Ti6In2N in P-3m1 / PET-OMat-S (machine-learned potential) / minimum optical phonon frequency ω_min at the Γ point (imaginary modes negative): 98.76 cm-1
Hf2TiSi2 in P4/mbm, neutral silicon monovacancy, 30-atom host supercell / vdW-DF2 / near-Fermi-level density of states (DOS, window half-width ≈ 0.4 eV): 0.908 states/eV per atom
WC-type niobium mononitride, rhenium on the niobium site, 1 out of 18 / MS-B86bl / near-Fermi-level density of states (DOS, window half-width ≈ 0.4 eV): 0.133 states/eV per atom
Mo2SeS3, isolated sheet / sX-LDA (remark: doubtful) / CBM depth below vacuum: 4.5 eV
Hf3Sn2S5Se5 in P3m1, indium on the tin site (site 2 of 2), 1 out of 6 / r2SCAN (remark: doubtful: the moment doesn't fit the electron count, so bands are partly filled on this k-mesh) / total magnetic moment per cell: 0.750 μ_B / maximum local spin moment: 0.201 μ_B
Y2Ir3Ga in P6_3/mmc / HSE06 / near-Fermi-level density of states (DOS, window half-width ≈ 0.4 eV): 0.438 states/eV per atom
HfTi5V2N4 in Pm, Mo substituting for V (site 1 of 2), 25% Mo / rev-vdW-DF2 / near-Fermi-level density of states (DOS, window half-width ≈ 0.4 eV): 0.573 states/eV per atom
AlGa3P4S12Se4 in P1 / r2SCAN / average bond length from Ga to its 4 closest atoms: 2.331 Å
AgSbS2 in Pnma, (010) surface, 9.6 Å film / HSE06 / surface energy: 0.2 J/m^2
Zr5GaSn2 in I4/mcm, (101) surface, 12.2 Å film / PBEsol / electron work function: 3.7 eV
Cd3SSe2 in P31m / HSE06 / theoretical max. energy gap near E_F: 1.690 eV / theoretical occupied-unoccupied gap: 1.690 eV
Ti4CrC2N3 in R3m, sulfur on the nitrogen site (site 1 of 3), 1 out of 12 / r²SCAN+rVV10 (remark: doubtful: it includes the strain energy of another functional's geometry) / substitution energy: 2.4 eV
demicheleite-(Cl) (BiSCl) in Pnma, neutral Ar interstitial, 24-atom cell / rev-vdW-DF2 / largest displacement of a host atom: 0.683 Å
Nb3WMo4 in P4/mmm, neutral molybdenum monovacancy (14-fold site), 32-atom host supercell / HSE06 / near-Fermi-level density of states (DOS, window half-width ≈ 0.4 eV): 0.582 states/eV per atom
InAlO3 in R3, neutral indium monovacancy (3-fold site), 40-atom host supercell / r2SCAN / total magnetic moment per cell: 3 μ_B / maximum local spin moment: 0.629 μ_B
VPd2Au2(110) in I4/mmm, 3.9 Å thin film / PET-OMat-S (machine-learned potential) / surface energy: 1.5 J/m^2